Compound & Symmetry & Theory & Compression modulus [GPa] \\
\hline
TiNb3O6 & R-3 & r²SCAN+rVV10 & 168 \\